| Compound | Space group | Theory | Remark | Alloy formation enthalpy from the Pc parent compounds NbMoAs2 and TaNbAs2 [meV/atom] |
|---|---|---|---|---|
| triclinic tantalum niobium molybdenum arsenide (TaNb2MoAs4) | No. 1 | LDA | doubtful: it includes the strain energy of another functional's geometry | 1.007 |